Simulation summary

Task: estimate the PET-OMat-S (machine-learned potential) result for a neutral C interstitial in V2Pt3 (I4/mmm) (25-atom cell, Pt-rich).
Answer: energy of formation 0.8 eV

Task: estimate the PET-OMAD-S (machine-learned potential) result for a Li_Ag center in cubic PtAg3 (No. 221) (1 in 24).
Answer: substitutional energy -0.8 eV

Task: estimate the Hartree-Fock result for monoclinic LaInZnTeSe2 (No. 6).
Answer: frequency of the highest optical mode at Γ in the computed cell 208.1 cm^-1

Q: What does r2SCAN give for Ru substituting for Co in CoPtNi2Al2 (P4mm) (1 in 4)?
A: The density of states within about 0.4 eV of the Fermi energy is 0.653 states/eV per atom, the DOS spin polarization near EF is -19.19 % and the maximum spin magnetic moment on a single atom is 1.785 μ_B.

Q: What does r2SCAN give for a W_Zr center (4-fold site) in orthorhombic Zr5Si2As (No. 69) (1 in 20)?
A: The density of states within about 0.4 eV of the Fermi energy is 0.709 states/eV per atom.

Task: estimate the WC+SOC result for cubic InGa3P4 (No. 221).
Answer: density of states within about 0.4 eV of the Fermi energy 0.463 states/eV per atom

Task: estimate the r2SCAN result for a neutral Si_Ge center in rhombohedral GeSi11 (No. 146) (48-atom cell).
Answer: average outward relaxation of the first-neighbor shell around the defect -0.034 angstrom and maximum atomic displacement in the host lattice 0.034 angstrom

Q: What does r2SCAN give for a (001) slab of tetragonal CrAl2 (No. 141) (17.3 Å film)?
A: The density of states within about 0.2 eV of the Fermi energy is 0.409 states/eV per atom, the DOS spin polarization near EF is -1.74 % and the maximum spin magnetic moment on a single atom is 3.596 μ_B.